Simulation summary

rev-vdW-DF2 predicts that a 2D form of tungsten ditelluride (parallel-stacked bilayer, Te on top of Te) has a valence band maximum below the vacuum level of 4.93 eV.

HSE06 gives a 2D form of BiSbTe<sub>3</sub> (bilayer, 180° twist, Te on top of Te) (remark: doubtful) a valence band maximum below the vacuum level of 5.15 eV.

r²SCAN+D3(BJ) predicts that a 2D form of cadmium chloride has a valence band maximum below the vacuum level of 8.36 eV.

LDA gives a sheet of WSeTe (remark: doubtful) a valence band maximum below the vacuum level of 5.27 eV.